{"formula": "tetragonal CsGaO2", "sg": "I-42d", "xc": "G0W0@r²SCAN", "min. Eg^dir (G0W0, r2SCAN start) [eV]": 5.82, "Eg,dir − Eg (G0W0 on r2SCAN) [eV]": 0.00}
{"formula": "rhombohedral K2Pd3Te4", "sg": "R-3m", "xc": "derived from perturbation theory for the dielectric response (r²SCAN)", "⟨Z*⟩(Pd) [e]": 0.07, "refractive index for light polarised along the slowest principal axis": 2.90}
{"formula": "tetragonal Be2PdRu2", "sg": "I4/mmm", "xc": "r²SCAN", "theoretical energy gap [eV]": 0.0}
{"formula": "Ti2O3(TeO3)", "sg": "P31m", "xc": "r²SCAN", "theoretical Kane parameter Ep for the transition across the lowest direct bandgap [eV]": 0.24}